First-principles data

Q: What does r²SCAN+rVV10 give for a neutral O atom on As's site in clean GaAs(001) with the c(4×4)β reconstruction (1.28 nm² cell)?
A: The mean length of the O atom's bonds to the host (in the eighth atomic layer) is 1.99 Å.